First-principles data

- gaseous SiHClI2, name: chlorodiiodosilane: binary-encounter-Bethe (BEB) theory on G0W0 levels//ωB97X-D3(BJ) (remark: this method missed its lab check) peak electron-impact TICS 17.6 Å²
- gaseous AsMe2(NCO), name: (isocyanato)dimethylarsine: binary-encounter-Bethe (BEB) theory on G0W0 levels//ωB97X-D3(BJ) (remark: this method missed its lab check) peak electron-impact TICS 14.8 Å²
- gaseous SiMe2(NiPr2), name: (diisopropylamido)dimethylsilicon: binary-encounter-Bethe (BEB) theory on G0W0 levels//ωB97X-D3(BJ) (remark: this method missed its lab check) peak electron-impact TICS 30.6 Å²
- gaseous RhOCl2, name: dichlorooxorhodium: binary-encounter-Bethe (BEB) theory on G0W0 levels//ωB97X-D3(BJ) (remark: not checked against measurements) peak electron-impact TICS 13.1 Å², incident electron energy at maximum ionization cross section 78 eV
- gaseous Si(O)H, name: hydridooxosilicon: binary-encounter-Bethe (BEB) theory on G0W0 levels//ωB97X-D3(BJ) (remark: this method missed its lab check) peak electron-impact TICS 5.34 Å²
- gaseous InMe(OH2), name: aqua(methyl)indium: binary-encounter-Bethe (BEB) theory on G0W0 levels//ωB97X-D3(BJ) (remark: this method missed its lab check) peak electron-impact TICS 11.2 Å²
- gaseous MoF2(NH2), name: amidodifluoromolybdenum: binary-encounter-Bethe (BEB) theory on G0W0 levels//ωB97X-D3(BJ) (remark: not checked against measurements) peak electron-impact TICS 10.3 Å², incident electron energy at maximum ionization cross section 91 eV
- gaseous RuOBr2, name: dibromooxoruthenium: binary-encounter-Bethe (BEB) theory on G0W0 levels//ωB97X-D3(BJ) (remark: not checked against measurements; a ground state's spin is unsure) peak electron-impact TICS 14.9 Å², incident electron energy at maximum ionization cross section 70 eV